Calculated properties

| Formula | Symmetry | System | Theory | Remark | Result |
|---|---|---|---|---|---|
| Sr₂SnO₄ | P4₂/ncm | Au_{Sn} center, 1 out of 4 | DFT-r2SCAN | - | total spin magnetic moment of the cell 1 Bohr magnetons; largest local spin magnetic moment μ_spin 0.385 Bohr magnetons |
| ScIn₂AlN₄ | R3̄m | V_{N}× center (next to 3 In and 3 Sc), simulation box of 32 atoms | DFT-r2SCAN | - | total spin magnetic moment of the cell 0.997 Bohr magnetons; largest local spin magnetic moment μ_spin 0.161 Bohr magnetons |
| AgNCO | R3m | Hᵢ× center, simulation box of 32 atoms | DFT-r2SCAN | - | total spin magnetic moment of the cell 1 Bohr magnetons; largest local spin magnetic moment μ_spin 0.298 Bohr magnetons |
| MgCrP₂O₇ | C2 | V_{O}× center (site 4 of 4), simulation box of 33 atoms | DFT-PBEsol | - | total spin magnetic moment of the cell 12 Bohr magnetons; largest local spin magnetic moment μ_spin 3.271 Bohr magnetons |
| AgC₄N₃ | Cm | Co_{Ag} center, 1 out of 4 | r2SCAN+D3(BJ) | - | total spin magnetic moment of the cell 2 Bohr magnetons; largest local spin magnetic moment μ_spin 1.934 Bohr magnetons |
| In₂GaAlAs₄ | I4̄2m | Pb_{Ga} center, 1 out of 5 | DFT-PBEsol | doubtful | total spin magnetic moment of the cell 0.245 Bohr magnetons; largest local spin magnetic moment μ_spin 0.024 Bohr magnetons |
| Rb₂KAt₃ | P3̄m1 | V_{At}× center (next to 3 K and 3 Rb), simulation box of 24 atoms | DFT-r2SCAN | doubtful: the moment doesn't fit the electron count, so bands are partly filled on this k-mesh | total spin magnetic moment of the cell 0.889 Bohr magnetons; largest local spin magnetic moment μ_spin 0.024 Bohr magnetons |
| Mg2Cd6S3Se5 | Cm | Au substituting for Mg (site 1 of 2), 1 in 4 | DFT-PBEsol | doubtful: the moment doesn't fit the electron count, so bands are partly filled on this k-mesh | total spin magnetic moment of the cell 0.560 Bohr magnetons; largest local spin magnetic moment μ_spin 0.126 Bohr magnetons |
| Zn2SiO5 | Cm | Al substituting for Zn, 1 in 8 | r2SCAN+D3(BJ)-ATM | - | total spin magnetic moment of the cell 1 Bohr magnetons; largest local spin magnetic moment μ_spin 0.504 Bohr magnetons |
| A15 V₃Al | - | Ir_{Al} center, 1 out of 8 | DFT-HSE06 | doubtful | total spin magnetic moment of the cell 13 Bohr magnetons |
| BaSrNCl | R3m | K substituting for Sr, 1 in 7 | DFT-r2SCAN | - | total spin magnetic moment of the cell 1 Bohr magnetons; largest local spin magnetic moment μ_spin 0.273 Bohr magnetons |
| sphalerite (ZnS) | - | Pt_{Zn} center, 1 out of 16 | PBE0 | - | total spin magnetic moment of the cell 2 Bohr magnetons; largest local spin magnetic moment μ_spin 0.976 Bohr magnetons |
| Bi₆MoO₁₂ | R3̄ | P_{O} center (next to 2 Bi), 1 out of 24 | r2SCAN+rVV10 | - | total spin magnetic moment of the cell 1 Bohr magnetons; largest local spin magnetic moment μ_spin 0.490 Bohr magnetons |
| CdAs₂ | I4₁22 | Pb_{As} center, 1 out of 16 | DFT-PBEsol | doubtful | total spin magnetic moment of the cell 0.100 Bohr magnetons; largest local spin magnetic moment μ_spin 0.009 Bohr magnetons |
| ZnN₆ | C2 | Cl_{Zn} center, 25% Cl-doped | DFT-PBEsol | doubtful: the cell isn't fully relaxed | total spin magnetic moment of the cell 1 Bohr magnetons; largest local spin magnetic moment μ_spin 0.103 Bohr magnetons |
| ilmenite-type CaSnO₃ | - | Cu_{Ca} center, 1 out of 8 | WC | - | total spin magnetic moment of the cell 1 Bohr magnetons; largest local spin magnetic moment μ_spin 0.570 Bohr magnetons |
| Cs₂AgCl₃ | Pnma | V_{Cl}× center (site 1 of 3), simulation box of 48 atoms | DFT-r2SCAN | - | total spin magnetic moment of the cell 1 Bohr magnetons; largest local spin magnetic moment μ_spin 0.216 Bohr magnetons |
| scheelite ScVO₄ | - | La_{V} center, 1 out of 8 | DFT-r2SCAN | - | total spin magnetic moment of the cell 2 Bohr magnetons; largest local spin magnetic moment μ_spin 0.300 Bohr magnetons |
| delafossite ScCuO₂ | R3̄m | Mn_{Sc} center, 1 out of 13 | DD-RSH-CAM | - | total spin magnetic moment of the cell 4 Bohr magnetons |
| MgAg2TiS4 | I-4 | As substituting for S, 1 in 16 | DFT-r2SCAN | - | total spin magnetic moment of the cell 1 Bohr magnetons; largest local spin magnetic moment μ_spin 0.284 Bohr magnetons |
| Na₂AgSbCl₆ | R3 | Mn_{Ag} center, 1 out of 4 | DFT (LDA) | - | total spin magnetic moment of the cell 4 Bohr magnetons; largest local spin magnetic moment μ_spin 4.519 Bohr magnetons |
| BaTiF₅ | C2/c | Hᵢ× center, simulation box of 42 atoms | r2SCAN+D3(BJ) | - | total spin magnetic moment of the cell 5 Bohr magnetons; largest local spin magnetic moment μ_spin 0.741 Bohr magnetons |
| BiBr | P-1 | Sn substituting for Bi (site 1 of 4), 1 in 16 | rVV10 | - | total spin magnetic moment of the cell 1 Bohr magnetons; largest local spin magnetic moment μ_spin 0.224 Bohr magnetons |
| Y₃VO₇ | C222₁ | Vac_{Y}× center (6-fold site), simulation box of 44 atoms | DFT-PBEsol | - | total spin magnetic moment of the cell 2.9 Bohr magnetons; largest local spin magnetic moment μ_spin 0.370 Bohr magnetons |